According to LDA, the (100) surface plane of Ca2AsH in No. 129 (4.4 Å thick layer) (remark: doubtful: it includes the strain energy of another functional's geometry) has a surface energy of 0.7 J/m².

According to SevenNet-l3i5 (machine-learned potential), the (010) surface plane of Ca3Rh in No. 62 (9.3 Å thick layer) has a surface energy of 0.2 J/m².

At the PET-OMAD-S (machine-learned potential) level, the (010) surface plane of CsVCl6 in No. 12 (17.2 Å thick layer) shows a surface energy of 0.0 J/m².

At the optPBE-vdW level, the (010) surface of CaScNi2Al4 in Amm2 (10.0 Å film) (remark: doubtful: it includes the strain energy of another functional's geometry) shows a surface energy of 1.5 J/m².

At the MS1 level, the (10-10) surface plane of La2Pd4InAl in No. 164 (11.7 Å thick layer) (remark: doubtful: it includes the strain energy of another functional's geometry) shows a surface energy of 1.3 J/m².

According to HSE06, the (100) surface plane of Zn2Cr3O8 in No. 12 (9.5 Å thick layer) (remark: doubtful: it includes the strain energy of another functional's geometry) has a surface energy of 0.4 J/m².

At the r2SCAN+rVV10 level, the (001) surface plane of Ni4CuSe8 in No. 216 (4.9 Å thick layer) shows a surface energy of 0.5 J/m².

At the MACE-MPA-0+D3(BJ) (machine-learned potential) level, the (010) surface plane of Na2HOBr in No. 11 (3.7 Å thick layer) (remark: doubtful) shows a surface energy of 0.4 J/m².

According to r2SCAN+D3(BJ)-ATM, the (110) surface of AuCu in I41/amd (12.0 Å film) has a surface energy of 1.6 J/m².

According to HSE06, the (11-20) surface of YCuSi in P63/mmc (8.2 Å film) (remark: doubtful: it includes the strain energy of another functional's geometry) has a surface energy of 1.6 J/m².

According to optB88-vdW, the (001) surface plane of Ti3Ga in No. 59 (10.2 Å thick layer) (remark: doubtful: it includes the strain energy of another functional's geometry) has a surface energy of 1.9 J/m².

At the r2SCAN level, the (010) surface plane of Mg4La2PtPd in No. 38 (10.7 Å thick layer) shows a surface energy of 1.0 J/m².

At the HSE06 level, the (010) surface plane of PtPdTe2Se2 in No. 7 (13.0 Å thick layer) (remark: doubtful: it includes the strain energy of another functional's geometry) shows a surface energy of 0.1 J/m².

According to HSE06, the (10-10) surface plane of β-Cr2N (12.3 Å thick layer) (remark: doubtful: it includes the strain energy of another functional's geometry) has a surface energy of 2.4 J/m².

According to HISS, the (001) surface of ZrS2 in Fd-3m (10.3 Å film) (remark: doubtful: it includes the strain energy of another functional's geometry) has a surface energy of 0.6 J/m².

At the SevenNet-0 (machine-learned potential) level, the (001) surface plane of Sc6Ru5Ag in No. 71 (13.5 Å thick layer) shows a surface energy of 1.5 J/m².

At the r2SCAN level, the (111) surface plane of MgGa3 in No. 221 (4.8 Å thick layer) shows a surface energy of 0.6 J/m².

At the PBEsol level, the (010) surface plane of Cs2Cd2SPo2 in No. 12 (9.4 Å thick layer) shows a surface energy of 0.3 J/m².

At the r2SCAN+SOC level, the (101) surface plane of Mo4BSi in No. 124 (5.5 Å thick layer) (remark: doubtful: it includes the strain energy of another functional's geometry) shows a surface energy of 2.7 J/m².

According to HSE12, the (10-10) surface of LuIrSn in P-62m (19.3 Å film) (remark: doubtful: it includes the strain energy of another functional's geometry) has a surface energy of 1.6 J/m².

According to r2SCAN, the (110) surface of Heusler ScPd2In in Fm-3m (6.9 Å film) has a surface energy of 1.3 J/m².

At the HSE06 level, the (001) surface plane of RhPt3In in No. 63 (5.9 Å thick layer) (remark: doubtful: it includes the strain energy of another functional's geometry) shows a surface energy of 1.8 J/m².

According to PBEsol+D3, the (001) surface plane of Al5Se8 in No. 216 (5.2 Å thick layer) (remark: doubtful: it includes the strain energy of another functional's geometry) has a surface energy of 0.3 J/m².

At the r2SCAN+SOC level, the (110) surface plane of HfAuAg in No. 123 (9.9 Å thick layer) (remark: doubtful: it includes the strain energy of another functional's geometry) shows a surface energy of 1.3 J/m².